Calculated properties

CO adsorbed on α-cristobalite SiO2(101) with 4.9 Cl per nm², coverage 0.61 per nm², intact by r²SCAN+rVV10 → E_def(surface) 0.01 eV, energy cost of distorting the adsorbate from its free geometry to its adsorbed geometry 0.00 eV, E_int between the deformed adsorbate and surface -0.17 eV, E_ads,nl (nonlocal dispersion part of the adsorption energy) -0.11 eV, ΔZPVE upon adsorption 0.02 eV, highest adsorbate harmonic frequency 2192 cm⁻¹
Ni–I bond scission of NiI* to Ni* + I* over the Al termination of Ni2Al3(10-11) by harmonic transition-state theory on RPBE//rev-vdW-DF2 → decadic logarithm of the forward rate coefficient in s⁻¹ at 200 °C 7.8, decadic logarithm of the forward rate coefficient in s⁻¹ at 300 °C 8.6, decadic logarithm of the forward rate coefficient in s⁻¹ at 400 °C 9.1, log10 of the reverse rate coefficient in s⁻¹ per surface site at 300 °C, for unit coverages of the reacting species 10.6
Ge4SeS3 in P-1, Pt dopant on a Ge site, an ordered alloy, on the 2i site with 2 S + 1 Se neighbours at a mean 2.48 Å, with the pure elements as reservoirs by HSE06 (remark: a hybrid suits this metal reservoir poorly; not checked against measurements) → ΔH_f (E_F = E_VBM + E_g/2) 0.41 eV, lowest-formation-energy charge state at midgap 0.00 e, formation energy at the VBM for charge state +1 0.36 eV, formation energy at the VBM for charge state 0 0.41 eV, formation energy at the VBM for charge state -2 2.11 eV
4H-carborundum in P63mc, interstitial Zn, 4H polytype, neutral, 1e20 defects/cm³, 300 K, relaxation-time approximation by PBEsol (partly with r²SCAN force constants) + T-matrix and Boltzmann transport (remark: the same calculation in r2SCAN missed its lab check; from a small supercell, whose images affect the defect strongly) → 50% accumulation frequency of the lattice thermal conductivity 2.6 THz, mean free path below which phonons carry 50% of the heat 620 nm
planar-constrained hexagonal h-AlN with 16.7% of the cations replaced by Ca and 16.7% by Sn, stress-free, one quasi-random Al32Ca8Sn8N48 cell by r²SCAN+rVV10 (remark: not checked against measurements) → ΔE vs. wurtzite (B4) 246.3 meV per formula unit
initially bare rutile GeO2(110), after replacing 8.4 O per nm² by S, reaction O(surface) + 1/2 S2(g) → S(surface) + 1/2 O2(g), 1.07 nm² cell by rev-vdW-DF2//r²SCAN+rVV10 (remark: not checked against measurements; a rebuilt layer, which a real surface needn't reach; sensitive to the slab's thickness) → avg. reaction energy, zero to current coverage 1.72 eV
conversion of adsorbed CH3CH(CH3)OH to adsorbed CH3CH(CH2)OH plus adsorbed hydrogen on Ru(0001) covered beforehand by 2.9 TMM per nm², 1.02 nm² cell, tmm: trimethylenemethane by rev-vdW-DF2 (remark: this method missed its lab check on clean surfaces' barriers; it binds differently on the clean surface) → change in transition-state energy from the clean surface, with both energies relative to the gas 1.23 eV
an O vacancy near the interface of Al2O3 on As-terminated In0.5Ga0.5As(001), 1.8 Å into the amorphous Al2O3 from interface 1, the upper As-terminated (001) face of In0.5Ga0.5As against Al2O3, total charge +2, reaction: H in the O vacancy + H on a nearby anion → the vacancy + H2 by r²SCAN + transition-state theory with a kT/h prefactor (remark: one path at one site in one model; the H2 is bound to the site; the reactants have a lower arrangement; not checked against measurements) → common logarithm of the forward rate coefficient in s⁻¹, with zero-point correction, at 125 °C 7.3, common logarithm of the forward rate coefficient in s⁻¹, with zero-point correction, at 400 °C 9.8
amorphous GaZnO_x (Ga/Zn = 1/5), O atom (bonded to 1 Ga and 3 Zn at 1.87 to 2.09 Å), defect-free, quenched sample 6 by r2SCAN (remark: such values missed their lab check; a learned potential made the glass; the sign means little, as η is near 1) → ¹⁷O quadrupole coupling constant (C_Q) -3.14 MHz, η (EFG) 0.97
amorphous InGaZnO_x (In/Ga/Zn molar ratio 3/1/1), O atom (bonded to 2 In and 1 Ga; 3.96 Å from the defect) at an O vacancy with one H 2.9 Å away (charge -1; as H on metal; the missing O was bonded to 2 In, 1 Ga and 1 Zn; the metals nearest to the vacant site are In at 1.4 Å, Ga at 1.7 Å, In at 2.5 Å, Zn at 2.5 Å and In at 3.6 Å) by HSE06 on r²SCAN geometries (remark: such values missed their lab check; a learned potential made the glass; metals trap two of the electrons, and in HSE06 such forms are almost never as stable as charge +1) → ¹⁷O quadrupole coupling constant (C_Q) 5.43 MHz
CuCl2 (001), reaction Cu(CF3COO)2* → Cu vacancy + Cu(CF3COO)2(g) at a top Cu atom (originally bonded to 4 Cl), 1.67 nm² cell by r²SCAN+rVV10 (remark: not checked against measurements; a lower magnetic state may exist) → E_des of the etch product 2.72 eV
amorphous In-Ga-Zn oxide (In:Ga:Zn = 1:2:1), O atom (bonded to 2 In and 2 Zn; 2.84 Å from the defect) at interstitial H (charge +1; as a hydroxyl; nearest metals Zn at 2.3 Å, In at 2.4 Å, Ga at 2.6 Å, In at 2.6 Å and Ga at 2.8 Å) by LAK on r²SCAN geometries (remark: such values missed their lab check; a learned potential made the glass) → ¹⁷O quadrupole coupling constant (C_Q) -2.00 MHz